crystal & system & method & remark & change in the ferromagnetic slab's spin moment on coating [μB per molecule] \\
\hline
bare Co(0001) & ordered monolayer of the thiol C12H23F3S (R-SH → RS* + ½ H2, R = 12,12,12-trifluorododecyl), 3.81 molecules per nm², 1 per cell & r2SCAN+rVV10 on rev-vdW-DF2 geometries & not checked against measurements; uncertain by about 0.2 μB & 0.1 \\